First-principles data

DFT-HSE06 gives LaYHgZn (space group F-43m) a K0 of 58 GPa.

DFT-PBEsol predicts that Ga3Ti4 (space group P6/mmm) has a lowest ω_opt(Γ) (< 0 if imaginary) of 126.6 cm⁻¹.